Computed values

the aqueous cleavage of the Ti-O bond of TiF3-OTi(OH)3 (a cluster model of TiO2) by HF2⁻, 3 further explicit waters, etchant at 1 mol/L, a path on which the metal first binds the new group by ωB97M-V/SMD//B3LYP-D4 (remark: this method missed its lab check; includes the metal's uptake of water; the metal may hold too few waters; forms with a further bridge, which can be much lower, were left out) => E_elec(RC) rel. to isolated reactants -121.9 kJ mol⁻¹, ΔE_el(separated reactants → TS1, Ti–F formation + H transfer) -104.2 kJ mol⁻¹, relative electronic energy of IM1 with the bond uncleaved and a new non-water group on the metal center (separated reactants as zero) -169.3 kJ mol⁻¹, ΔE_elec (separated reactants → Int2, bond intact, new metal-bound group other than H2O) -190.0 kJ mol⁻¹
rupture of the Ge–N linkage of GeF3-NH2, a molecular model of the oxidised germanium nitride surface, by the F⁻ anion in aqueous medium, explicit solvation by 3 further H2O, 1 mol dm⁻³ etchant, by an associative mechanism by ωB97M-V/SMD//B3LYP-D4 (remark: this method missed its lab check) => E_elec(RC) rel. to isolated reactants -31.0 kJ mol⁻¹, first-intermediate (adduct) electronic energy relative to the free reactants -79.7 kJ mol⁻¹, electronic energy of the transition state involving 2 hydrogen transfers (TS2) referenced to the infinitely separated reactants -59.0 kJ mol⁻¹, ΔE_elec of INT2 (adduct) vs. separated reactants -103.8 kJ mol⁻¹, E_rel of TS3 (2 H transfers, electronic energy, zero at isolated reactants) -87.4 kJ mol⁻¹, electronic energy of the adduct (third intermediate) referenced to the infinitely separated reactants -128.3 kJ mol⁻¹
water-induced Sn–O bond scission in aqueous SnF3-OSn(OH)3 (a molecular model of SnO2), +3 explicit H2O, pure H2O, hydrolysis by ωB97M-V/SMD//B3LYP-D4 (remark: this method missed its lab check; includes the metal's uptake of water; the metal may hold too few waters; forms with a further bridge, which can be much lower, were left out) => E_elec(RC) rel. to isolated reactants -246.0 kJ mol⁻¹, ΔE_elec(TS, Sn–O cleavage) vs. separated reactants -183.0 kJ mol⁻¹, E_elec(PC) rel. to isolated reactants -212.7 kJ mol⁻¹
aqueous Si-N bond scission in Si(NHSiH3)2(NH2)-NHSiH3 (a cluster representing silicon nitride) by H3PO4 in the presence of H3O⁺, microsolvated by 3 additional H2O, c(preassociated etchant) = 1 mol/L, associative path by ωB97M-V/SMD//B3LYP-D4 (remark: this method missed its lab check) => E_elec(RC) rel. to isolated reactants -97.8 kJ mol⁻¹, electronic energy change from the separated reactants to the first transition state (forming the Si-O bond) -84.8 kJ mol⁻¹, first-intermediate (adduct) electronic energy relative to the free reactants -110.5 kJ mol⁻¹, electronic energy ΔE of the second TS (transfer of H) measured from the separated reactants -108.4 kJ mol⁻¹, ΔE_elec of INT2 (adduct) vs. separated reactants -136.9 kJ mol⁻¹, relative electronic energy of TS3 (Si-N scission, separated reactants set to zero) -119.9 kJ mol⁻¹
water-induced Si–O bond scission in aqueous Si(OSiH3)(OH)2-OSiH3 (a molecular model of SiO2), A-type (associative) path, +1 explicit H2O, neat water by ωB97M-V/SMD//B3LYP-D4 (remark: this method missed its lab check) => E_elec(RC) rel. to isolated reactants -36.4 kJ mol⁻¹, electronic energy change from the isolated reactants to the first TS (silicon–oxygen bond formation and 2 hydrogen transfers) 54.9 kJ mol⁻¹, electronic energy ΔE of the addition intermediate referenced to the free reactants 23.3 kJ mol⁻¹, ΔE(TS2, Si–O cleavage) relative to separated reactants 24.5 kJ mol⁻¹, E_elec(PC) rel. to isolated reactants -22.6 kJ mol⁻¹
aqueous cleavage of the Si-N bond of Si(OSiH3)(NH2)2-NHSiH3 (a cluster model of silicon oxynitride) by HO2⁻ (keeping its O-O bond), explicit solvation by 3 further H2O, 1 mol dm⁻³ etchant, by an associative mechanism by ωB97M-V/SMD//B3LYP-D4 (remark: this method missed its lab check) => E_elec(RC) rel. to isolated reactants -44.9 kJ mol⁻¹, electronic energy change from the separated reactants to the first transition state (forming the Si-O bond) -31.8 kJ mol⁻¹, first-intermediate (adduct) electronic energy relative to the free reactants -64.0 kJ mol⁻¹, electronic energy ΔE of the second TS (transfer of H) measured from the separated reactants -29.4 kJ mol⁻¹, ΔE_elec of INT2 (adduct) vs. separated reactants -38.0 kJ mol⁻¹, relative electronic energy of TS3 (Si-N scission, separated reactants set to zero) -30.3 kJ mol⁻¹
the aqueous cleavage of the Si-O bond of Si(CH2CH2CF3)(CH3)2-OSiH3 (a cluster model of a silylated oxide or low-k film) by F⁻, 3 further explicit waters, etchant at 1 mol/L, associative path by ωB97M-V/SMD//B3LYP-D4 (remark: this method missed its lab check) => E_elec(RC) rel. to isolated reactants -31.7 kJ mol⁻¹, electronic energy change from the separated reactants to the first transition state (forming the Si-F bond) 11.2 kJ mol⁻¹, electronic energy ΔE of the addition intermediate referenced to the free reactants -0.2 kJ mol⁻¹, ΔE(TS2, Si–O cleavage) relative to separated reactants 2.0 kJ mol⁻¹, E_elec(PC) rel. to isolated reactants -5.7 kJ mol⁻¹
the aqueous cleavage of the Ti-O bond of TiF3-OSi(OH)3 (a cluster model of a silicate of Ti) by HF2⁻, 3 further explicit waters, etchant at 1 mol/L, a path on which the metal first binds the new group by ωB97M-V/SMD//B3LYP-D4 (remark: this method missed its lab check; includes the metal's uptake of water; the metal may hold too few waters; forms with a further bridge, which can be much lower, were left out) => E_elec(RC) rel. to isolated reactants -135.6 kJ mol⁻¹, ΔE_el(separated reactants → TS1, Ti–F formation + H transfer) -102.0 kJ mol⁻¹, relative electronic energy of IM1 with the bond uncleaved and a new non-water group on the metal center (separated reactants as zero) -148.1 kJ mol⁻¹, electronic energy change from the separated reactants to the second transition state, in which a new Ti–F bond is formed -119.5 kJ mol⁻¹, ΔE_elec (separated reactants → Int2, bond intact, new metal-bound group other than H2O) -153.9 kJ mol⁻¹, electronic energy of TS3 (H transfer) relative to the separated reactants -156.8 kJ mol⁻¹